Simulation summary

Task: estimate the transition-state theory on optB88-vdW//r2SCAN+rVV10 result for HfCl4 adsorbed on a full inhibitor layer of ethanol (bound by EtOH + OH* → C2H5O* + H2O; 4.7 per nm²), less one molecule per cell, on a-Ta<sub>2</sub>O<sub>5</sub> (4.7 OH/nm²) (lateral cell area 1.27 nm², under 10 Pa of gas) (remark: not checked against measurements; one patch of a glass that a learned potential made; the slab has a lower form; with estimated vibrations).
Answer: log10 of the equilibrium site occupancy (fraction of sites) by the intact molecule at 250 °C, neglecting reactions -1.1